First-principles data

[r2SCAN] MoB-type BW, dilute solid solution of aluminum (remark: it replaces W; with a chemical potential of -0.41 eV for the replaced atom): heat of solution from its element = 0.43 eV
[r2SCAN+rVV10] rhombohedral BiSb2Te4(0001) surface in R-3m, Te-terminated, with Sb beneath: surface energy = 0.19 J/m²
[r2SCAN] NaNdS2 in R-3m, (10-14) surface, ending in NaNdS2 over NaNdS2, from the bulk band edges (remark: 4f levels left out): ionization potential = 5.38 eV
[r2SCAN] monoclinic La2O4Zn(001) surface in C2/m, O-terminated, with La beneath: outer atoms move out from slab middle (O) = -0.10 Å
[HSE06] CuAu-type As2GaIn, (V_Ga–Be_Ga) defect complex, atomically ordered alloy (remark: Be_Ga–v_Ga can rearrange into a lower defect): net spin moment (charge -3) = 1 μB
[r2SCAN] tetragonal Al2IrLaPt(101) surface in P4/nmm, La-terminated, with IrAl beneath: work function = 3.19 eV
[r2SCAN] pyrochlore Lu2O7Ti2(100) surface in Fd-3m, terminated by a half layer of Lu2Ti2, with O beneath: outer atoms move out from slab middle (Lu) = -0.51 Å, outer atoms move out from slab middle (Ti) = -0.46 Å
[r2SCAN+rVV10 with HSE06 band edges] monoclinic O4Sn3 in P2_1/c, C_O defect, 4e (0.23, 0.68, 0.5), under optimal growth conditions for forming this defect: formation energy with Fermi level at valence band top (charge +4) = 3.18 eV, formation energy with Fermi level at valence band top (charge +3) = 3.57 eV, formation energy with Fermi level at valence band top (charge +2) = 3.75 eV, formation energy with Fermi level at valence band top (charge +1) = 4.05 eV, formation energy with Fermi level at valence band top (charge -1) = 5.33 eV, formation energy with Fermi level at valence band top (charge -2) = 7.45 eV
[r2SCAN] monoclinic AgO5TeV(010) surface in P2_1/c, terminated by Ag (out of AgO), with O (out of AgO), O, V, O, Te, O and O beneath: empty surface states below conduction bottom = 0.12 eV, tensile surface stress averaged over directions = -0.7 N/m
[HSE06] rhombohedral DyNaSe2 in R-3m, V_Dy defect (remark: 4f levels left out): transition level above valence band (-1/-3) = 1.06 eV, transition level below conduction band (-1/-3) = 1.55 eV
[r2SCAN+rVV10 with HSE06 band edges] CuAu-ordered AlAs2In, Mg_Al defect: transition level above valence band (0/-1) = 0.04 eV, transition level below conduction band (0/-1) = 1.49 eV
[HSE06] zircon-type O4VY, Mg_Y defect: transition level above valence band (+1/-1) = 1.18 eV, transition level below conduction band (+1/-1) = 3.39 eV